Calculated properties

amorphous SiO2 film surface with an areal OH density of 4.1/nm², reaction O-H* + Ta(NMe2)5 → O-Ta(NMe2)4* + HNMe2 (Ta(NMe2)5 = pentakis(dimethylamido)tantalum) at a full inhibitor layer of (dimethylamino)trimethylsilane (bound by SiMe3(NMe2) + H* → SiC3H9* + C2H7N; 2.8 per nm²), less one molecule per cell,, 1.45 nm² cell by rev-vdW-DF2//r2SCAN+rVV10 (remark: not checked against measurements; one patch of a glass that a learned potential made; the slab has a lower form) → TS energy relative to separated reactants 0.07 eV, activation barrier relative to the adsorbed state 0.68 eV, transition-state energy difference between the inhibited and uninhibited surfaces (inhibited − uninhibited, each at its best site) 1.17 eV, reaction energy with the products still adsorbed, referenced to the separated reactants -0.49 eV, reaction energy from the separated reactants to the separated products -0.27 eV